Computed values

tetragonal Ti₄IrCu (P4/mmm) | hybrid DFT (HSE06) | B_0: 160 GPa
Al2BNP2 (Cm) | DFT (LDA) | computed band-gap energy: 0.15 eV